| crystal | symmetry | system | functional | remark | result |
|---|---|---|---|---|---|
| InGaZnO4 in the amorphous phase | - | O atom (bonded to 2 In and 1 Ga; 3.79 Å from the defect) at an O vacancy (charge +2; the missing O was bonded to 2 In and 1 Zn; nearest metals In at 1.9 Å, In at 2.3 Å, Zn at 2.4 Å, Ga at 3.4 Å and Ga at 3.5 Å) | r²SCAN | such values missed their lab check; a learned potential made the glass; includes a lasting rearrangement of the glass | ¹⁷O quadrupole coupling constant (C_Q) 6.24 MHz; quadrupolar asymmetry parameter ηQ 0.27 |
| substitution of C2H3N4⁻ for H2O in aqueous [Ru(H2O)6]³⁺ to form [Ru(C2H4N4)(OH)(H2O)4]²⁺ | - | ligand, in any protonation state: 3-amino-1,2,4-triazole | ωB97M-V/SMD//B3LYP-D4 with 12 explicit outer waters | this method missed its lab check; the method's mean absolute error on like measurements is 1.8 log units | binding constant expressed as log10 K at 25 °C 18.7; standard Gibbs energy of reaction (ΔrG°) at 25 °C -106.5 kJ/mol |
| Heusler Rh2CuSn | Fm-3m | - | PBEsol + Boltzmann transport | the same calculation in r2SCAN missed its lab check | electron mean free path λ at 295 K, from the ρλ product and the phonon-limited resistivity 28.4 nm; current-weighted mean electron scattering length λ_mfp at 295 K 33.7 nm |
| antipolar orthorhombic Pbca Hf0.5Zr0.5O2 with a dysprosium cation fraction of 18.8% and a compensating oxygen-vacancy concentration of 4.69% of O sites | - | 0 GPa, Hf13Zr13Dy6O61 quasirandom supercell, single configuration | r2SCAN+rVV10 | not checked against measurements; the polar phase is strongly distorted; a more distorted form of the stress-free polar phase is lower; the antipolar phase is strongly distorted; a more distorted form of the stress-free antipolar phase is lower | relative energy (polar Pca2_1 phase = 0) -23.0 meV per formula unit |
| reaction Ir(hfac)(CO)2* → Ir(CF3C(O)CC(CF3)O)(CO)2* + H* on Ir(211) | - | hfac: hexafluoroacetylacetonate | optB88-vdW//rev-vdW-DF2 | this method puts whole depositions too far uphill | reaction energy at infinite separation of the adsorbed species -0.03 eV |
| Os | P6_3/mmc, No. 194 | free-standing 1.51 nm thick (0001) film, 7 monolayers, 300 K, transport along [11-20] | PBEsol + non-self-consistent spin-orbit coupling on rescaled r2SCAN geometries | not checked against measurements | ballistic conductance per unit width G/W 25.0 G₀/nm; area-normalized ballistic conductance 1.29 ×10¹⁵ S/m²; ballistic conductance per unit area normalised by its bulk value 1.14; bulk-normalized conductivity (CRTA, same τ as bulk) 1.01 |
| amorphous Ta2O5 with 4.7 OH per nm² | - | inhibitor layer of pyridine (bound by pyridine → pyridine*), 1.27 nm² cell | optB88-vdW//r2SCAN+rVV10 | r2SCAN+rVV10 missed its lab check on layers' densities and losses; one patch of a glass that a learned potential made; the slab has a lower form | mean reaction energy of the molecules added between 0 and 0.8 per nm² -1.60 eV |
| first transition state in the aqueous cleavage of the Si-Si bond of Si(AsH2)(SiH3)(OH)-SiH3 (a cluster model of silicon with arsenic) by water | - | 3 further explicit waters, in pure water, direct path with no adduct; at this point: Si-O forms, Si-Si breaks and H transfer | ωB97M-V/SMD//B3LYP-D4 | - | Si–Si(leaving group) Wiberg bond index 0.18; q_IAO(central Si) 1.10 e; partial charge on the leaving silicon from intrinsic atomic orbital analysis -0.26 e; Wiberg bond order (WBO) of the forming silicon–oxygen bond 0.65 |
| amorphous In-Ga-Zn oxide (In:Ga:Zn = 4:1:1) | - | In atom (bonded to 5 O; 2.48 Å from the defect) at interstitial H (charge -1; as H on metal; nearest metals In at 1.8 Å, In at 2.5 Å, In at 2.9 Å, Zn at 3.3 Å and Zn at 3.5 Å) | r²SCAN | not checked against measurements; a learned potential made the glass; usually not the lowest form at this charge; includes a lasting rearrangement of the glass; without the cell's charged background, about 0.2 eV higher per unit of positive charge; with the core hole its sign may differ | initial-state ΔBE(In 1s) vs. the In mean in the defect-free film -0.01 eV; initial-state ΔBE(In 1s) vs. the same atom without the defect -0.23 eV |
| gaseous mmp⁻ | - | singlet, anion of: 1-methoxy-2-methyl-2-propoxyl radical | ωB97X-D3(BJ) | - | C-H bond length (min.) 1.103 Å; longest bonded C–H distance 1.112 Å; C-O bond length (min.) 1.357 Å; longest bonded C–O distance 1.428 Å; bond distance R(C-C) 1.560 Å |
| Ru1 Si1 | Pm-3m, No. 221 | tensile axis ∥ [110], all other σij = 0 | r²SCAN | past the first instability in r2SCAN | lateral strain ε_lat normal to the plane containing the load axis and [001] at 22.5% longitudinal tensile strain -6.5 %; lateral strain ε_lat normal to the plane containing the load axis and [001] at 25% longitudinal tensile strain -6.9 %; lateral strain ε_lat normal to the plane containing the load axis and [001] at 27.5% longitudinal tensile strain -7.2 %; lateral strain ε_lat normal to the plane containing the load axis and [001] at 30% longitudinal tensile strain -7.5 % |
| amorphous In-Ga-Zn oxide (In:Ga:Zn = 1:1:4) | - | O atom (neighbours Ga at 1.84 Å (which has 4 O), Zn at 1.91 Å (4 O), Zn at 1.98 Å (4 O); 2.44 Å from the defect) at interstitial H (charge 0; as H on metal; nearest metals Zn at 1.7 Å, Zn at 1.8 Å, Ga at 3.1 Å, Ga at 3.2 Å and Zn at 3.7 Å) | LAK on r2SCAN geometries | a learned potential made the glass; the structure isn't a minimum in HSE06; this form is never the stable one in HSE06 | ¹⁷O isotropic hyperfine coupling constant -40.7 MHz; smallest-magnitude principal value of the ¹⁷O hyperfine tensor -22.3 MHz; principal ¹⁷O hyperfine coupling constant of intermediate magnitude -22.5 MHz; largest-magnitude principal component of the oxygen-17 hyperfine interaction -77.3 MHz |
| Mg at the Σ5 (310)[001] symmetric tilt grain boundary in fcc Cu | - | substituting for Cu 3.3 Å from the boundary plane, one solute atom per 0.81 nm² | r²SCAN | this method missed its lab check | solute segregation energy, referenced to a substitutional site in bulk Cu (negative values favour segregation) 0.03 eV |
| sandwich of non-crystalline HfO2 between tungsten (110) slabs enriched in oxygen by 6.2 atoms per nm² | - | Hf atom (bonded to 6 O at 2.01 to 2.66 Å and 1 W at 2.92 Å; 2.5 Å into the amorphous HfO2 from the electrode's outer plane) in a stack | PBEsol ΔSCF on r2SCAN geometries | atoms' shifts narrowly missed their lab check; one small model of the interface; the stack has a lower, rebuilt form; a final state screened by an electron from the metal, up to 1 eV under the poorly screened one; the oxide's binding energies are probably too high | Hf 4f XPS binding energy difference (solid vs. Fermi level minus gas-phase HfF4 vs. vacuum level) -8.85 eV |
| the reaction Al(CH3)ClF* → Al(CH3)F* + Cl* on Al-terminated RuAl(100) | - | - | harmonic transition-state theory on RPBE//rev-vdW-DF2 | - | log10 kf(200 °C) in s⁻¹ 7.7; log10 kf(300 °C) in s⁻¹ 8.7; log10 kf(400 °C) in s⁻¹ 9.3; log₁₀(k_−1/s⁻¹), reverse step, per site with θ = 1 for each reacting adsorbate, T = 300 °C 11.2; log10 of the reactive sticking probability at 300 °C 0.0 |
| monoclinic HfO2 | P21/c | Lu on Hf's site, net spin 1 μB at charge 0 and 0 μB at charge -1 | HSE | the same atoms are lower as another defect; such energies were too low in their lab check | photon energy of vertical emission on electron capture at charge 0, if radiative 3.99 eV |
| Co1 Si1 | P2_13, No. 198 | gallium replacing silicon (Ga_{Si}) | RPBE + defect scattering theory | not checked against measurements; only the initial slope, as a whole at.% may add far less | Δρ0/c in the dilute limit 54.3 μΩ cm per at.% |
| AlN(10-10) passivated with NH2 on Al and H on N, one on each top-layer atom | - | reaction N-AlCl2* + N2H4 → N-AlCl(NHNH2)* + HCl (co-reactant's ligand exchange; following N-H* + AlCl3 → N-AlCl2* + HCl; the grafted Al is bonded to one N and two NH2 of the surface), 0.93 nm² surface cell | RPBE//r2SCAN+rVV10 | not checked against measurements | precursor-state adsorption energy before reaction (negative = bound) 0.01 eV; energy of reaction between isolated reactants and isolated products 1.38 eV; reaction energy at the most stable site found, from separated reactants to separated products 1.03 eV; E(adsorbed products) − E(separated reactants), before desorption 0.92 eV; desorption energy of the gaseous product 0.46 eV |
| amorphous SiO2 surface with an OH density of 4.1 nm⁻² | - | reaction O-H* + Ru(dmpd)2 → O-Ru(dmpd)* + Hdmpd (Ru(dmpd)2 = bis(2,4-dimethylpentadienyl)ruthenium) at a full inhibitor layer of (dimethylamino)trimethylsilane (bound by SiMe3(NMe2) + H* → SiC3H9* + C2H7N; 2.8 per nm²), less one molecule per cell,, 1.45 nm² supercell | ωB97M-V//r2SCAN+rVV10 | not checked against measurements; one patch of a glass that a learned potential made; the slab has a lower form | ETS − E(separated reactants) 0.49 eV; activation barrier relative to the adsorbed state 1.34 eV; ΔETS, inhibited minus uninhibited surface, each at its best site 0.36 eV; final-state energy with products adsorbed, relative to reactants at infinite separation 0.12 eV; ΔE, separated reactants → separated products 0.79 eV |
| Si-I | - | yttrium in an interstitial position (Y_{i}), charge +2, spin 1/2, about C3v symmetry, nucleus: Y with 10 Si at 2.55 to 2.87 Å, part of the defect and with the most spin | r2SCAN on HSE06 geometries | hardly checked against measurements for such a metal; the orbital term is left out, and may be large; the isotropic part lacks core polarization | isotropic part of the ⁸⁹Y hyperfine tensor -1.52 MHz; axial component b of the ⁸⁹Y hyperfine tensor (where A∥ = a + 2b) -1.45 MHz |
| gas-phase dissociation In(SiMe3)Cl2⁺ → InCl2⁺ + SiMe3 | - | - | ωB97M-V//ωB97X-D3(BJ) | not checked against measurements | dissociation energy at 0 K 2.33 eV |
| Al2 Sc1 | Fd-3m, No. 227 | interstitial aluminum (Al_{i}) | GGA-PBEsol | the same calculation in r2SCAN missed its lab check on diffusion in compounds; a lower path may exist | diffusion energy barrier 0.16 eV; Q (formation plus migration), stoichiometric crystal at 300 °C 3.79 eV; Em relative to the lowest metastable minimum on the path 0.03 eV |
| Mg substituting for Al at the 180° domain wall on (21-30) in wurtzite AlN | - | stepped IDB* (a kink each 2½ cells), propagating through movement of those kinks, net defect charge -1, one defect in each 82 Å² of wall | r2SCAN on r2SCAN+rVV10 geometries | not checked against measurements; uncorrected for its images' field, which can attract the wall | trapping energy of the defect at the domain wall, positive if attractive 0.064 eV; abs(E_domain 1 − E_domain 2) of the defect 0.000 eV |
| HfZrO4 | Pc | interstitial H, polar orthorhombic phase, Hf and Zr in alternate (001) planes, charge 0, spin 1/2, about C1 symmetry, nucleus: O with 2 Hf at 2.12 to 2.27 Å and 2 Zr at 2.14 to 2.22 Å, 2.22 Å from the atom with the most spin | HSE | this charge is never the stable one | ¹⁷O hyperfine coupling (Axx + Ayy + Azz)/3 -11.6 MHz; oxygen-17 anisotropic hyperfine constant b, defined by A∥ = a + 2b -6.42 MHz; spin density integrated over the atom's Voronoi cell 0.056 electrons; l = 0 projected spin population in the atom's PAW sphere 0.001 electrons; l = 1 component of the spin population in the atom's PAW sphere 0.023 electrons |
| amorphous SiOCN with 11 at.% H (Si40O40N18C10H14 model) | - | reaction Si-N + HF → Si-F + H-N of one molecule with one Si-N bond, for cleavage of one typical 1.77 Å bond between the Si under attack (bound to 1 O, 2 N, 1 C) and the departing N (bound to 3 Si, at 107° and 122° to that bond) | r2SCAN+rVV10 | this method missed its lab check on reaction energies; the glass is a bond-switching model; the molecule splits at another bond first; the attacked bond doesn't fully break | ΔG of reaction at 25 °C, 1 bar per gas 0.76 eV; ΔG of reaction at 400 °C, 1 bar per gas 1.37 eV; ΔG of reaction at 900 °C, 1 bar per gas 2.16 eV |
| reaction [Pt(H2O)4]²⁺ + C2H2N3⁻ ⇌ [Pt(C2H3N3)(OH)(H2O)2]⁺ + H2O in aqueous solution | - | ligand, in any protonation state: 1,2,4-triazole | ωB97M-V/SMD//B3LYP-D4 with 12 explicit outer waters | this method missed its lab check; the method's mean absolute error on like measurements is 1.8 log units | binding constant expressed as log10 K at 25 °C 17.5; standard Gibbs energy of reaction (ΔrG°) at 25 °C -100.0 kJ/mol |
| reaction Mo(CH2CHCH2)Cp(CO)2* → Mo(CH2CHCH2)Cp(CO)* + CO* on Mo(110) precovered with 4.6 O per nm² | - | surface cell area 1.75 nm² | r2SCAN+rVV10//rev-vdW-DF2 | the same calculation in rev-vdW-DF2 missed its lab check on clean surfaces' barriers | reaction barrier measured from the adsorbed reactant 0.33 eV; transition-state energy referenced to the vapor-phase reactant -4.95 eV; coverage-induced shift of the transition-state energy from its clean-surface value, both relative to the gas phase 0.38 eV |
| a-In–Ga–Zn–O with cation ratio In:Ga:Zn = 1:2:1 | - | O atom (neighbours Ga at 1.83 Å (which has 4 O), Ga at 1.91 Å (3 O), Ga at 1.92 Å (4 O); 2.87 Å from the defect) at an O vacancy (charge +1; the missing O was bonded to 2 Ga and 1 Zn; nearest metals Ga at 1.6 Å, Zn at 2.6 Å, Ga at 2.7 Å, Ga at 2.9 Å and Ga at 3.1 Å) | r²SCAN | not checked against measurements; a learned potential made the glass; this form is never the stable one in HSE06 | ¹⁷O isotropic hyperfine coupling constant -82.0 MHz; smallest-magnitude principal value of the ¹⁷O hyperfine tensor -72.0 MHz; principal ¹⁷O hyperfine coupling constant of intermediate magnitude -72.0 MHz; largest-magnitude principal component of the oxygen-17 hyperfine interaction -101 MHz |
| bare Co(0001) | - | surface Co atom (bonded to 9 Co, and to 2 C and O of the adsorbate; 0.1 Å above the adsorbate-free surface's top heavy atom) beside intact adsorbed acetylacetone (enol), coverage 1.19 per nm² | r2SCAN ΔSCF on r2SCAN+rVV10 geometries | its lab check passed, but had no case like this; its calibration, in a metal, may not carry over; about the mean of a spin-split line | Co 2p3/2 XPS peak position on a Fermi-referenced binding-energy scale calibrated with one measured line 778.36 eV |
| Si(OEt)4 adsorbed on a free monolayer of h-BN | - | coverage 0.74 per nm², intact | ωB97M-V//r2SCAN+rVV10 | not checked against measurements | adsorbate binding energy Eb (more negative = stronger binding) -0.85 eV |
| L12 NbRh3 | - | J ∥ [10-1] on (111), single crystal, Fuchs-Sondheimer-type diffuse surfaces with p = 0 | r2SCAN + a Boltzmann size-effect model | not checked against measurements; its bulk resistivity comes from a calculation that missed its lab check | film resistivity ρ at t = 5 nm, T = 295 K 18.0 μΩ-cm; film resistivity ρ at t = 10 nm, T = 295 K 13.5 μΩ-cm; film resistivity ρ at t = 20 nm, T = 295 K 11.0 μΩ-cm |
| second intermediate in the aqueous cleavage of the Ge-O bond of Ge(OH)3-OSi(OH)3 (a cluster model of SiGe's oxide) by HCl | - | 3 further explicit waters, etchant at 1 mol/L, its parts already together, associative path; at this point: adduct | ωB97M-V/SMD//B3LYP-D4 | - | WBI(Ge–O_leaving) 0.39; q_IAO(central Ge) 1.61 e; partial charge on the leaving oxygen from intrinsic atomic orbital analysis -0.85 e; WBI(Ge–Cl, new bond) 0.64 |